Mg4Sn3 (Immm), (100) facet, 6.5 Å thick layer by HSEsol (remark: doubtful: it includes the strain energy of another functional's geometry) -> surface energy 0.67 J m⁻²